Calculated properties

1. oxidative addition Ir(acac)(CO)2 (g) + SiH4 (g) → IrH(SiH3)(acac)(CO)2 (g), acac: acetylacetonate: PW6B95-D3(BJ)//ωB97X-D3(BJ) (remark: the same calculation in ωB97M-V missed its lab check on activation energies) ΔH‡(298 K) relative to separated reactants on the singlet surface 62.7 kJ/mol
2. the gas-phase reaction SiCl3(CH2CH2CH3) + Si(OCH3)(OSiH3)3 → Si(OSiH3)3(OSiCl2(CH2CH2CH3)) + CH3Cl, second reactant: a molecular model of a methoxy group; surface modeled: silica: ωB97M-V//ωB97X-D3(BJ) (remark: not checked against measurements) ΔH‡(298 K) relative to separated reactants on the singlet surface 220.3 kJ/mol
3. gas-phase reaction HfCpCl3 + Si(CH3)(OSiH3)3 → Hf(CH3)CpCl2 + SiCl(OSiH3)3, second reactant: a molecular model of a methyl; surface modeled: a low-k organosilicate: PW6B95-D3(BJ)//ωB97X-D3(BJ) (remark: not checked against measurements; another of the model's groups binds in the highest saddle, which may lie too low) ΔH‡(298 K) relative to separated reactants on the singlet surface 137.0 kJ/mol
4. the gas-phase reaction Sn(OMe)4 + NH3 → Sn(NH2)(OMe)3 + MeOH: ωB97M-V//PBE0-D3(BJ) (remark: not checked against measurements; the saddle lies below the separated products; the reactants first form a complex; the barrier from the reactants' complex may be much higher) single-step enthalpy of the transition state relative to separated reactants at 298 K -0.1 kJ/mol, ΔG‡ (298 K, 1 bar), one step, relative to separated reactants 48 kJ/mol, ΔG‡ (500 K, 1 bar), one step, relative to separated reactants 80 kJ/mol, ΔG‡ (700 K, 1 bar), one step, relative to separated reactants 111 kJ/mol
5. the gas-phase ligand exchange MoF6 + Si2H6 → MoHF5 + SiH3SiH2F: CCSD(T)//ωB97X-D3(BJ) (remark: not checked against measurements; its basis overbinds saddles with such heavy atoms, so the barrier is probably too low) ΔH‡(298 K) relative to separated reactants on the singlet surface 87.9 kJ/mol
6. the gas-phase oxidative addition Ir(acac) + H2O → IrH(acac)(OH), acac: acetylacetonate: CCSD(T)//ωB97X-D3(BJ) (remark: the same calculation in ωB97M-V missed its lab check on activation energies; its basis overbinds saddles with such heavy atoms, so the barrier is probably too low) ΔH‡(298 K) relative to separated reactants on the singlet surface -62.2 kJ/mol
7. gas-phase reaction Ta((CH3)3CN)(N(CH3)2)3 → Ta((CH3)3CN)(CH3NCH2)(N(CH3)2) + HN(CH3)2: RPBE//PBE0-D3(BJ) (remark: the same calculation in ωB97M-V missed its lab check on main-group barriers; the saddle lies below the separated products) activation enthalpy ΔH‡ at 298 K, one step 145.9 kJ/mol
8. abstraction reaction HfCl4 + H → HfCl3 + HCl in the gas phase: CCSD(T)//ωB97X-D3(BJ) (remark: the same calculation in ωB97M-V missed its lab check on activation energies; strong spin-orbit coupling is left out; its basis overbinds saddles with such heavy atoms, so the barrier is probably too low) enthalpy barrier at 298 K with respect to the free reactants on the doublet potential energy surface 74.1 kJ/mol
9. silyl-transfer reaction GaF3 + SiH2Cl2 → Ga(SiHCl2)F2 + HF in the gas phase: r²SCAN-D4//ωB97X-D3(BJ) (remark: not checked against measurements) ΔH‡(298 K) relative to separated reactants on the singlet surface 109.7 kJ/mol
10. the gas-phase protolysis BBr3 + HCOOH → BBr2OCHO + HBr: ωB97M-V//ωB97X-D3(BJ) (remark: this method missed its lab check on activation energies) ΔH‡(298 K) relative to separated reactants on the singlet surface -14.7 kJ/mol
11. gas-phase reaction SiH2(NEt2)2 → SiH3(NEt2) + EtN=CHMe: ωB97M-V//PBE0-D3(BJ) (remark: not checked against measurements) ΔH‡_298K for a single step 296.5 kJ/mol, Δ‡G (one step, 298 K, 1 bar) 300 kJ/mol, Δ‡G (one step, 500 K, 1 bar) 301 kJ/mol, Δ‡G (one step, 700 K, 1 bar) 302 kJ/mol
12. gas-phase reaction V(OiPr)4 + H2O → V(OH)(OiPr)3 + iPrOH: ωB97M(2)//PBE0-D3(BJ) (remark: not checked against measurements; the saddle lies below the separated products; the barrier from the reactants' complex may be much higher) single-step enthalpy of the transition state relative to separated reactants at 298 K 15.5 kJ/mol
13. gas-phase reaction SiHMe3 + H2O → SiHMe2(OH) + CH4: CCSD(T)//PBE0-D3(BJ) (remark: not checked against measurements; the barrier from the reactants' complex may be much higher) single-step enthalpy of the transition state relative to separated reactants at 298 K 197.7 kJ/mol
14. gas-phase formation of Nb(CH3)2Cl3 and SiH2ClCH3 from Nb(CH3)3Cl2 and SiH2Cl2 via ligand exchange: r²SCAN-D4//ωB97X-D3(BJ) (remark: not checked against measurements) ΔH‡(298 K) relative to separated reactants on the singlet surface 141.1 kJ/mol
15. the gas-phase reaction In(OMe)3 + H2O → In(OH)(OMe)2 + MeOH: r²SCAN-D4//PBE0-D3(BJ) (remark: not checked against measurements; the saddle lies below the separated products; the reactants first form a complex; the barrier from the reactants' complex may be much higher) single-step enthalpy of the transition state relative to separated reactants at 298 K -65.8 kJ/mol
16. the gas-phase abstraction SiH2Cl2 + O → SiHCl2 + OH: PBE0-D3(BJ)//ωB97X-D3(BJ) (remark: the same calculation in ωB97M-V missed its lab check on activation energies) enthalpic barrier at 298 K from infinitely separated reactants along the triplet reaction path -13.9 kJ/mol